With r²SCAN+rVV10, we obtain for Sn3GeO4 (P1, no. 1) an average distance from Sn to its 3 nearest neighbors of 2.124 Å.